Calculated properties

According to HSE, a (0001)-oriented δ-phase Y4Zr3O12 surface (8.8 Å slab) has a theoretical E_g of 6.11 eV. At the HSE level, a (10-10)-oriented MgY3N surface (space group R-3c, #167) (7.9 Å slab) shows a theoretical E_g of 0.00 eV. At the GGA-PBEsol level, Ba2C2Cl (space group C2/c, #15) shows a theoretical E_g of 0.00 eV. At the HSEsol level, Cs5CuSb2 (space group R-3m, #166) shows a theoretical E_g of 1.37 eV. According to HSE06+D3(BJ), an isolated sheet of ZrTeHI (space group R3m, #160) (1-layer-thick film) has a theoretical E_g of 2.25 eV. According to HSE, a (001)-oriented Zr2TaGe6 surface (space group C222, #21) (6.9 Å slab) has a theoretical E_g of 0.00 eV. At the HSE06@PBE level, an isolated sheet of stibnite antimony trisulfide (space group Pnma, #62) (N = 2 layers) shows a theoretical E_g of 1.94 eV. As measured, bulk Sb2S3 (orthorhombic, Pnma) has a band gap of 1.7 eV (300 K). According to r²SCAN+rVV10, a (001)-oriented KInS surface (space group Cmcm, #63) (9.0 Å slab) has a theoretical E_g of 1.32 eV.